Compound & Symmetry & Theory & Remark & Average DOS within approximately ±0.2 eV of the Fermi level [states/eV per atom] & DOS spin polarization near E_F [%] & Largest on-site spin moment [μB] & E_MCA (positive: easy axis, negative: easy plane) [meV atom⁻¹] & Uniaxial magnetocrystalline anisotropy constant K_u (positive for easy axis) [MJ/m³] & Orbital magnetic moment μ_L of the most magnetic species [μB] \\
\hline
intermetallic CrMnCu6 & P4/mmm, no. 123 & PBEsol & not the ground state & 0.571 & -46.00 & 3.627 & 0.000 & -0.004 & 0.012 \\